Simulation summary

a-In–Ga–Zn–O with cation ratio In:Ga:Zn = 3:1:1, O atom (bonded to 3 In and 1 Zn; 2.73 Å from the defect) at interstitial H (charge -1; as H on metal; nearest metals In at 1.8 Å, In at 2.3 Å, In at 2.7 Å, In at 3.0 Å and Ga at 3.2 Å) by HSE06 on r2SCAN geometries (remark: such values missed their lab check; a learned potential made the glass; usually not the lowest form at this charge) → oxygen-17 quadrupolar coupling C_Q 3.06 MHz
amorphous In-Zn oxide (In:Zn = 1:1), O atom (bonded to 2 In and 2 Zn; 2.61 Å from the defect) at an O vacancy with one H 3.4 Å away (charge -1; as H on metal; the missing O was bonded to 3 In and 1 Zn; the metals nearest to the vacant site are Zn at 1.6 Å, In at 1.9 Å, In at 1.9 Å, In at 2.8 Å and In at 3.4 Å) by HSE06 on r2SCAN geometries (remark: such values missed their lab check; a learned potential made the glass; it may ionize in a larger cell; metals trap two of the electrons, and in HSE06 such forms are almost never as stable as charge +1; the sign means little, as η is near 1) → oxygen-17 quadrupolar coupling C_Q 2.93 MHz
amorphous In-Ga-Zn oxide (In:Ga:Zn = 2:3:1), O atom (bonded to 1 In, 1 Ga and 1 Zn at 1.91 to 2.14 Å), defect-free, quenched sample 7 by r2SCAN with semicore states (remark: such values missed their lab check; a learned potential made the glass) → oxygen-17 quadrupolar coupling C_Q 2.96 MHz
amorphous In-Ga-O with In:Ga = 1:2, O atom (bonded to 1 In and 2 Ga at 1.83 to 2.17 Å), defect-free, melt-quenched sample 7 by r2SCAN with semicore states (remark: such values missed their lab check; a learned potential made the glass; the sign means little, as η is near 1) → oxygen-17 quadrupolar coupling C_Q 4.99 MHz